First-principles data

Si₄O₅N₂/Si(001), Si dangling bond (backed by three Si, a model of the Pb1 centre) with Al in place of the Si near the interface, distance from interface 2 into the Si: 1.1 Å by HSE06 hybrid DFT (remark: one site in one model; one charge is only metastable; this method missed its lab check) → transition level above valence band of Si (+1/0) -0.14 eV
interstitial O near the Si(110)/SiO₂ interface, z = 4.8 Å into a-SiO₂ (z = 0 at interface 1), nearest bonded atoms 2 Si at q = 0 and 2 Si at q = -2 by HISS (remark: one site in one model; the defect moves or rebonds away from this site; not converged with the cell's size; its depth differs with its charge; the same calculation in HSE06 missed its lab check) → transition level above valence band of Si (0/-2) 0.34 eV
near-interface V_Si in the HfO₂/SiO₂/Si(001) gate stack, at a depth of 3.0 Å in the Si from interface 1, between its upper (001) surface and SiO₂, site bound to 4 Si by TASK (remark: one site in one model; one charge is only metastable; a nearby site is lower; a lower state of another sort isn't counted; not converged with the cell's size; the same calculation in HSE06 missed its lab check) → transition level above valence band of Si (+1/0) -0.15 eV
a Si vacancy with added 4 H near the interface of Si3N4 on Si(001), 1.2 Å into the Si from interface 1 by HISS (remark: one site in one model; one charge is only metastable; the same calculation in HSE06 missed its lab check) → transition level above valence band of Si (+1/0) -0.18 eV
O vacancy with added F near the HfO₂/Si(001) interface, 1.1 Å inside the amorphous HfO₂ layer from interface 1, the top (001) Si face by r2SCAN meta-GGA (remark: one site in one model; includes a wider rearrangement of the stack; the same calculation in HSE06 missed its lab check) → transition level above valence band of Si (+1/-1) 0.72 eV
V_Si near the Si₂N₂O/Si(001) interface, Δz = 7.8 Å into Si from interface 1, site with coordination 4 (all Si) by HSE06 hybrid DFT (remark: one site in one model; one charge is only metastable; a nearby site is lower; a lower state of another sort isn't counted; this method missed its lab check) → transition level above valence band of Si (+2/+1) -0.09 eV, transition level below conduction band of Si (+2/+1) 1.22 eV, transition level above valence band of amorphous Si2N2O (+2/+1) 1.39 eV, transition level below conduction band of amorphous Si2N2O (+2/+1) 3.62 eV
interstitial H near the Si(001)/Al₂O₃ interface, interface 2, a-Al₂O₃ on the lower Si(001) face, 1.0 Å into the Al₂O₃, charge +1: bonded to 1 O, charge -1: bonded to 1 Si by r2SCAN meta-GGA (remark: one site in one model; one charge is only metastable; its rebonding leaves an atom further out short of a bond; its depth differs with its charge; the same calculation in HSE06 missed its lab check) → transition level above valence band of Si (0/-1) -0.48 eV
interstitial O near the interface of Hf0.5Zr0.5O2/SiO2 on Si(001), 0.7 Å into the amorphous SiO2 from interface 2, the first interface of SiO2 with Hf0.5Zr0.5O2, bonded to 1 Hf + 2 Zr at charge 0, bonded to 1 Hf + 2 Si at charge -2 by TASK (remark: one site in one model; one charge is only metastable; its depth differs with its charge; the same calculation in HSE06 missed its lab check) → transition level above valence band of Si (-1/-2) -4.15 eV